W3Pd3SiGe2 [P-6] was studied in DFT-PBEsol (remark: doubtful: the cell and its end members may not have kept one structure), where its ΔH_mix relative to WPdGe (P-62m) and WPdSi (P-62m) equals -12.42 meV per atom.